First-principles data

SiHBr₃ on Mo(110) by rev-vdW-DF2 (remark: this method missed its lab check on binding energies; some starts fell apart, so it may be short-lived) -> Gibbs free energy change on adsorption (harmonic) at 200 °C and 10 Pa 0.23 eV, Gibbs free energy change on adsorption (harmonic) at 300 °C and 10 Pa 0.48 eV, Gibbs free energy change on adsorption (harmonic) at 400 °C and 10 Pa 0.72 eV
N2O adsorbed on Ir(111) by rev-vdW-DF2 (remark: this method missed its lab check on binding energies) -> Gibbs free energy change on adsorption (harmonic) at 200 °C and 10 Pa 0.60 eV, Gibbs free energy change on adsorption (harmonic) at 300 °C and 10 Pa 0.84 eV, Gibbs free energy change on adsorption (harmonic) at 400 °C and 10 Pa 1.08 eV
CH3OH adsorbed on Si-terminated NiSi2(111) by rev-vdW-DF2 (remark: this method missed its lab check on binding energies) -> Gibbs free energy change on adsorption (harmonic) at 200 °C and 10 Pa 0.70 eV, Gibbs free energy change on adsorption (harmonic) at 300 °C and 10 Pa 0.93 eV, Gibbs free energy change on adsorption (harmonic) at 400 °C and 10 Pa 1.16 eV
SiH₄* on Si-terminated TaSi₂(101̄2) by rev-vdW-DF2 (remark: this method missed its lab check on binding energies; some starts fell apart, so it may be short-lived) -> Gibbs free energy change on adsorption (harmonic) at 200 °C and 10 Pa 0.35 eV, Gibbs free energy change on adsorption (harmonic) at 300 °C and 10 Pa 0.59 eV, Gibbs free energy change on adsorption (harmonic) at 400 °C and 10 Pa 0.83 eV
CH(CH₂CH₃)CH₂CH₂CH₂CH₂ ring adsorbed on Al/Co-terminated CoAl(110) by rev-vdW-DF2 (remark: this method missed its lab check on binding energies) -> Gibbs free energy change on adsorption (harmonic) at 200 °C and 10 Pa 0.52 eV, Gibbs free energy change on adsorption (harmonic) at 300 °C and 10 Pa 0.79 eV, Gibbs free energy change on adsorption (harmonic) at 400 °C and 10 Pa 1.05 eV
HMe-amd adsorbed on Rh(111), HMe-amd: N,N'-dimethylacetamidine by rev-vdW-DF2 (remark: this method missed its lab check on binding energies) -> Gibbs free energy change on adsorption (harmonic) at 200 °C and 10 Pa -0.48 eV, Gibbs free energy change on adsorption (harmonic) at 300 °C and 10 Pa -0.16 eV, Gibbs free energy change on adsorption (harmonic) at 400 °C and 10 Pa 0.16 eV
H₂ on Pt(111) by rev-vdW-DF2 (remark: this method missed its lab check on binding energies) -> Gibbs free energy change on adsorption (harmonic) at 200 °C and 10 Pa 0.65 eV, Gibbs free energy change on adsorption (harmonic) at 300 °C and 10 Pa 0.78 eV, Gibbs free energy change on adsorption (harmonic) at 400 °C and 10 Pa 0.91 eV
CO adsorbed on Si-terminated Mo5Si3(110) by r²SCAN+rVV10//rev-vdW-DF2 (remark: the same calculation in rev-vdW-DF2 missed its lab check on binding energies) -> Gibbs free energy change on adsorption (harmonic) at 200 °C and 10 Pa -0.56 eV, Gibbs free energy change on adsorption (harmonic) at 300 °C and 10 Pa -0.33 eV, Gibbs free energy change on adsorption (harmonic) at 400 °C and 10 Pa -0.11 eV